Calculated properties

With r²SCAN, we obtain for zinc thiogallate [P$\bar{4}$2m] a magnetic moment per atom of 0.00 Bohr magnetons per atom.
Calculations on Sr$_2$La$_2$O$_5$ [Cmcm] with PBEsol yield a magnetic moment per atom of 0.00 Bohr magnetons per atom.
Calculations on Ag2GeO3 [P212121] with HSE06 yield a magnetic moment per atom of 0.00 Bohr magnetons per atom.
Calculations on Ba2GaGeN [P21/m] with r2SCAN+rVV10 yield a magnetic moment per atom of 0.00 Bohr magnetons per atom.
Calculations on La$_4$ON$_2$ [R$\bar{3}$m] with PBEsol yield a magnetic moment per atom of 0.00 Bohr magnetons per atom.
Calculations on germanium diselenide [Pa$\bar{3}$] with r²SCAN yield a magnetic moment per atom of 0.00 Bohr magnetons per atom.
With r2SCAN+rVV10, we obtain for ordered Ga$_{0.5}$Al$_{0.5}$Sb [P$\bar{4}$m2] a magnetic moment per atom of 0.00 Bohr magnetons per atom.
Calculations on Ag$_2$HgSiTeSe$_3$ [Cm] with r2SCAN+rVV10 yield a magnetic moment per atom of 0.00 Bohr magnetons per atom.
With r²SCAN, we obtain for cesium hexafluoronickelate(IV) [Fm$\bar{3}$m] a magnetic moment per atom of 0.00 Bohr magnetons per atom.
Calculations on YAB (YAB) [R32] with r2SCANh yield a magnetic moment per atom of 0.00 Bohr magnetons per atom.
Calculations on Tl$_3$Ga$_5$Te$_8$ [P422] with r²SCAN yield a magnetic moment per atom of 0.00 Bohr magnetons per atom.
Calculations on Sr$_2$CaBN$_3$ [P4/mmm] with r²SCAN yield a magnetic moment per atom of 0.00 Bohr magnetons per atom.
With rev-vdW-DF2, we obtain for tricesium monoxide [P6$_3$/mcm] a magnetic moment per atom of 0.00 Bohr magnetons per atom.
With r²SCAN, we obtain for Fe$_3$Pd$_5$ [Cmmm] a magnetic moment per atom of 1.44 Bohr magnetons per atom.
Calculations on Na$_3$Mn$_2$SbO$_6$ [C2/m] with r2SCAN+U yield a magnetic moment per atom of 0.00 Bohr magnetons per atom.
With HSE06, we obtain for chalcopyrite lithium gallium telluride [I$\bar{4}$2d] a magnetic moment per atom of 0.00 Bohr magnetons per atom.